a-GeSe2, one H2O molecule, at the bottleneck in one periodic cell, closest contact 2.55 Å between H of the gas and Se of the glass, opening centred 2.38 Å from the nearest atom of the undisturbed structure; rev-vdW-DF2 on r2SCAN+rVV10 geometries (remark: not checked against measurements; a learned potential made the glass); permeation barrier (highest point on the lowest-barrier path through the glass, relative to the free gas) 0.06 eV; energy barrier for diffusion along the easiest path through the glass (highest point minus lowest-energy site) 0.46 eV